First-principles data

We ran DD-PBE0 on HSE06 geometries on an iridium substitutional on silicon (IrSi) in zinc-blende carborundum (3C polytype, charge 0, spin 1/2, about Cs symmetry, nucleus: Si with 4 C at 1.88 to 1.91 Å, 3.1 Å from the atom with the most spin) (remark: probably depends on the cell's size; the isotropic part lacks core polarization) and found that its isotropic ²⁹Si hyperfine parameter A_iso is -7.77 MHz and its b(²⁹Si) (A∥ = a + 2b) is -0.68 MHz.
We ran r²SCAN on HSE06 geometries on an indium–gold defect pair (InSi–AuSi) in diamond cubic elemental silicon (Fd-3m, no. 227) (charge 0, spin 1, about C3v symmetry, nucleus: Si with 3 Si at 2.34 to 2.36 Å and 1 Au at 2.40 Å, 2.4 Å from the atom with the most spin, mean of 3 alike) (remark: the ground state is unsure; the isotropic part lacks core polarization) and found that its isotropic ²⁹Si hyperfine parameter A_iso is -37.4 MHz and its b(²⁹Si) (A∥ = a + 2b) is -13.7 MHz.